Task: estimate the DFT-r2SCAN result for Li7Ag32AuF40 (space group P4).
Answer: volume per atom 13.0 A^3/atom

Q: What does DFT-r2SCAN give for ZnIn₂TiO₆ (space group No. 59)?
A: The shear modulus is 69 GPa and the Young's modulus is 183 GPa.

Task: estimate the r2SCAN+rVV10 result for CdInAsTe (space group No. 26).
Answer: volume per atom 31.1 A^3/atom

Task: estimate the DFT-r2SCAN result for HfZr3C2 (space group P-3m1).
Answer: largest site-resolved magnetic moment 0.06 μ_B, volume magnetization μ0M 0.00 T, magnitude of the spin polarization at the Fermi level 0.00 % and energy gain of the FM state over the most stable alternative spin configuration -5 meV per magnetic atom

Q: What does DFT-r2SCAN give for Li₉Ti₂₀N₃₀ (space group No. 12)?
A: The energy relative to competing phases is 38 meV atom⁻¹ and the density of states at the Fermi energy is 0.11 per eV per atom.

Task: estimate the DFT-HSE06 result for TlBa₄InTa₂O₁₂ (space group No. 148).
Answer: theoretical band gap with SOC 4.57 eV

Q: What does DFT-r2SCAN give for Ta₂SnC (space group No. 194)?
A: The shear modulus is 85 GPa and the Young's modulus is 222 GPa.

Task: estimate the r2SCAN+rVV10 result for Rb₂HgI₂Cl₂ (111̄) (space group No. 11).
Answer: surface energy per unit area 0.24 J m-2

Q: What does DFT-HSE06 give for BeMoO4 (space group I-4)?
A: The theoretical Eg^dir is 5.67 eV and the theoretical band gap with SOC is 5.52 eV.

Q: What does r2SCAN+U give for the (001) surface of WMoO6 (space group P21/c)?
A: The surface energy per unit area is 0.35 J m-2.

Task: estimate the DFT-HSE06 result for LaSbI₆ (space group No. 1).
Answer: theoretical Eg^dir 2.96 eV and theoretical band gap with SOC 2.53 eV

Q: What does DFT-r2SCAN give for the (331) surface of Nd2Ge2O7 (space group Fd-3m) (remark: may be polar)?
A: The surface energy per unit area is 1.26 J m-2.

Task: estimate the DFT-r2SCAN result for Sr₄W₃S₇ (space group No. 225).
Answer: shear modulus 27 GPa and Young's modulus 70 GPa

Task: estimate the r2SCAN+rVV10 result for CdInBr₃ (space group No. 62).
Answer: theoretical band gap 1.39 eV

Q: What does DFT-r2SCAN give for Ca₆PtI₁₀ (010) (space group No. 2)?
A: The adsorption energy of the undissociated H₂ molecule with the r²SCAN meta-GGA is -0.13 eV.

Q: What does DFT-r2SCAN give for Ta3Co16 (space group P63/m)?
A: The total magnetic moment per atom is 0.89 Bohr magnetons per atom.

Q: What does DFT-PBEsol give for LiMgCu₄ (space group No. 216)?
A: The D_calc is 5.84 g cm⁻³ and the density of states at the Fermi energy is 0.35 per eV per atom.

Q: What does DFT-r2SCAN give for Zr₇RhInAl (space group No. 99)?
A: The D_calc is 6.88 g cm⁻³, the energy relative to competing phases is 75 meV atom⁻¹, the atomization energy per atom is 5.46 eV atom⁻¹ and the density of states at the Fermi energy is 0.79 per eV per atom.

Q: What does DFT-r2SCAN give for ZnMoTeO6 (space group P21212)?
A: The D_calc is 5.37 g cm⁻³, the energy relative to competing phases is 4 meV atom⁻¹ and the atomization energy per atom is 4.61 eV atom⁻¹.
Measurements on ZnMoTeO6 (P21212) find a density of 5.3 g/cm³ (orthorhombic, directly measured, not from cell).

Task: estimate the DFT-PBEsol result for Ni₄Ga₂Ge₅ (112̄0) (space group No. 166) (non-spin-polarized).
Answer: surface energy per unit area 1.02 J m-2

Task: estimate the r2SCAN+rVV10 result for La₃₂RuBi₁₅Sb₁₆ (space group No. 221).
Answer: shear modulus 31 GPa and Young's modulus 78 GPa

Q: What does DFT-r2SCAN give for Pt₄Zn (231) (space group No. 87)?
A: The work function Φ is 5.23 eV.

Task: estimate the r2SCAN+rVV10 result for PbNd₃Sb₄Se₄S₈ (space group No. 1).
Answer: volume per atom 25.0 A^3/atom

Task: estimate the DFT-r2SCAN result for GaAl8N9 (space group P3m1).
Answer: incompressibility 209 GPa